Simulation summary

According to r²SCAN on r²SCAN+rVV10 geometries, a surface Ir atom (bonded to 9 Ir, and to Ru of the adsorbate; level with the adsorbate-free surface's top heavy atom) beside intact adsorbed RuO4 on pristine iridium (111) substrate (adsorbed at an areal density of 0.98/nm²) (remark: at best metastable, as a reacted form is lower) has an Ir Bader charge (ground state) of -0.08 e and a Bader atomic charge q(Ir) in the core-hole final state, hole charge counted of -0.24 e.